Q: What does LDA give for Ag2BaNb2O7 (I4/mmm)?
A: The formation energy is -2.47 eV per atom.

Q: What does PET-OMat-S (machine-learned potential) give for AgClSrTe (P4/nmm)?
A: The formation energy is -1.44 eV per atom.

Task: estimate the r2SCAN+SOC result for Hf5S4 (I4/m) (remark: doubtful: it includes the strain energy of another functional's geometry).
Answer: formation energy -1.26 eV per atom

Task: estimate the r2SCAN+D3(BJ) result for CaTiBr5 (C2/c).
Answer: formation energy -1.91 eV per atom

Task: estimate the GGA-PBEsol result for F4HK5 (R-3m).
Answer: formation energy -2.22 eV per atom

Task: estimate the PET-MAD-S 1.6 (machine-learned potential) result for CuSbSr (P6_3/mmc).
Answer: formation energy -0.84 eV per atom

Task: estimate the GGA-PBEsol result for Hg4SnS4Te (R3m).
Answer: formation energy -0.12 eV per atom

Task: estimate the optPBE-vdW result for C6H9BF3NO (P2_1/c) (remark: doubtful: the cell isn't fully relaxed).
Answer: formation energy -0.79 eV per atom

Task: estimate the SevenNet-0 (machine-learned potential) result for AsAuCs5P (R-3m) (R-3m ordering, 0% unlike pairs).
Answer: formation energy -0.36 eV per atom

Q: What does HSE give for Lu6In2N (Fm-3m) (remark: doubtful: it includes the strain energy of another functional's geometry)?
A: The formation energy is -0.66 eV per atom.

Task: estimate the PET-OMAD-S (machine-learned potential) result for Pd7Ge (Fm-3m).
Answer: formation energy -0.21 eV per atom

Q: What does SCAN give for ordered In0.2Al0.8P0.2As0.8 (Imm2) (remark: doubtful: it includes the strain energy of another functional's geometry)?
A: The formation energy is -0.56 eV per atom.